Simulation summary

| Formula | Symmetry | Case | Functional | Remark | Result |
|---|---|---|---|---|---|
| Zr3PtNiAgAl3 | P-62m | - | HISS | - | density of states within about 0.4 eV of the Fermi level 0.328 states/eV per atom |
| orthorhombic Ag$_{3}$AlLa$_{2}$ | Fmmm | [001]–[010] shear strain: +2.25% | vdW-DF-cx | - | computed band gap 0.00 eV |
| Mg2Pb5S5Se2 | Cm | - | HLE16 | - | hole mass (harmonic mean over directions) 0.376 m_e |
| Nb8Si | I4/mmm | - | DFT-PBEsol | - | computed band gap 0.00 eV |
| orthorhombic Al$_{3}$Cu$_{3}$NbNi$_{3}$Ti$_{2}$ | Imm2 | under 5 GPa pressure | DFT-r2SCAN | - | density of states within about 0.4 eV of the Fermi level 0.340 states/eV per atom |
| tetragonal Au$_{3}$Ta$_{5}$ | P4/mmm | - | MACE-MPA-0 (machine-learned potential) | - | elastic constant C11 277.9 GPa; elastic constant C12 130.6 GPa; elastic constant C13 139.5 GPa; elastic constant C33 229.7 GPa; elastic constant C44 49.19 GPa |
| tetragonal Ti$_{8}$W | I4/mmm | same cell size and shape as V$_{8}$W | DFT-PBEsol | - | density of states within about 0.2 eV of the Fermi level 1.460 states/eV per atom; elastic constant C11 -200.8 GPa; elastic constant C12 695.3 GPa; elastic constant C13 218.7 GPa; elastic constant C33 283.3 GPa; elastic constant C44 42.67 GPa |
| trigonal Pt$_{2}$Se$_{6}$Te | P-31m | - | optB88-vdW | doubtful: it relaxed to a cell whose proportions differ from the given one's by over 8% | volume 24.1 Å³/atom |
| trigonal AgAu$_{3}$In$_{2}$Sn$_{3}$ | P3m1 | - | PET-OMat-S (machine-learned potential) | - | bulk modulus 60 GPa |
| HfZr | P-6m2 | +1% biaxial strain in the (0001) plane | DFT-PBEsol | - | volume 22.3 Å³/atom |
| cubic F$_{6}$PtSr | Fm-3m | (001) biaxial strain, ε = +1.5% | SevenNet-0 (machine-learned potential) | - | energy relative to the unstrained cell 3.963 meV/atom; mean in-plane stress, positive in tension 1.903 GPa |
| tetragonal Fe$_{6}$GaTa | P4/mmm | uniaxially strained by +3% along [001] | DFT-r2SCAN | - | net magnetic moment 1.53 μB/atom |
| Nb2Cu | I4/mcm | on the lattice of Nb2Pt | DFT-PBEsol | - | density of states within about 0.2 eV of the Fermi level 1.230 states/eV per atom |
| tetragonal Rh$_{2}$ScTi | P4/mmm | - | DFT-r2SCAN | - | formation energy -0.94 eV/atom |
| cubic AlCoRuZr | F-43m | - | DFT-PBEsol | - | formation energy -0.62 eV/atom |
| tetragonal MnPt$_{4}$Zn | P4/mmm | - | DFT-r2SCAN | not the ground state | density of states within about 0.2 eV of the Fermi level 0.484 states/eV per atom; spin polarisation near the Fermi level 21.73 %; largest spin moment on one atom 3.815 μB |